Computed values

| compound | space group | theory | result |
|---|---|---|---|
| GaAlAsSb | R3m | PET-OMAD-S+D3(BJ) (machine-learned potential) | polycrystalline shear modulus in the Voigt-Reuss-Hill approximation 31.96 GPa; E_VRH 81.87 GPa; elastic constant C11 111.4 GPa; elastic constant C12 39.82 GPa; elastic constant C13 34.60 GPa; elastic constant C33 119.5 GPa |
| orthorhombic InN4Sc3 | Pmmm | PET-MAD-S 1.6 (machine-learned potential) | polycrystalline shear modulus in the Voigt-Reuss-Hill approximation 138.3 GPa; E_VRH 334.9 GPa; Poisson's ratio νH in the Hill approximation 0.210; aggregate compressional wave velocity VP 8.317 km/s; polycrystalline transverse sound velocity 5.037 km/s; θD from elastic constants 731.3 K |